DFT results

| Crystal | Space group | Case | Functional | Remark | Result |
|---|---|---|---|---|---|
| TiCr$_{2}$ZnO$_{6}$ | R3, rhombohedral | - | r²SCAN+U and HSE06 | signs depend on the cell's orientation | piezoelectric strain coefficient (d11) -1.6 pC/N; piezoelectric strain coefficient (d14) 1.4 pC/N; piezoelectric strain coefficient (d15) -9.9 pC/N; piezoelectric strain coefficient (d22) -2.4 pC/N; piezoelectric strain coefficient (d31) -2.1 pC/N; piezoelectric strain coefficient (d33) 1.3 pC/N |
| GaInCu$_{2}$Te$_{4}$ | I-4, tetragonal | - | r²SCAN and r²SCAN+rVV10 | - | highest polar longitudinal frequency 207 cm-1 |
| Rb2MgTe2 | Ibam | at 300 K | r²SCAN+rVV10 | - | lattice thermal conductivity within one 100 nm grain (a) 0.51 W/(m K); lattice thermal conductivity within one 100 nm grain (b) 0.43 W/(m K); lattice thermal conductivity within one 100 nm grain (c) 0.97 W/(m K) |
| Al$_{2}$Ga$_{2}$Ca | I4/mmm, tetragonal | - | r2SCAN | - | electron phonon coupling lambda 0.50; three lowest branches share of lambda 41 %; superconducting temperature 1.0 K; superconducting temperature anisotropic 1.2 K; superconducting temperature by McMillan's formula 1.3 K; superconducting temperature by Allen and Dynes formula 1.3 K |
| TeO$_{2}$ (tellurium dioxide) | P-1, triclinic | p-type carriers | r²SCAN + spin-orbit coupling | - | highest power factor over relaxation time (300 K) 14 ×10¹⁰ W/(m K² s); highest power factor over relaxation time (600 K) 19 ×10¹⁰ W/(m K² s); highest power factor over relaxation time (900 K) 19 ×10¹⁰ W/(m K² s) |
| Na2CN2 | C2/m | - | r2SCAN | - | strongest infrared line 2052 cm-1; strongest infrared line's intensity 1739 km/mol; total infrared intensity 2433 km/mol; highest polar longitudinal frequency 2152 cm-1 |
| In$_{2}$BaTe$_{4}$ | I422, tetragonal | - | r²SCAN and r²SCAN+rVV10 | - | electronic permittivity 7.70; ionic permittivity 4.35; refractive index 2.77; birefringence 0.450; reflectance below the gap 0.221; electronic polarisability 43.1 Å³ per formula unit |
| Y$_{2}$Ca$_{3}$Si$_{3}$O$_{12}$ | Ia-3d, cubic | - | r2SCAN | - | mean phonon frequency (Ca) 206 cm-1; mean phonon frequency (Y) 205 cm-1; mean phonon frequency (Si) 570 cm-1; mean phonon frequency (O) 473 cm-1 |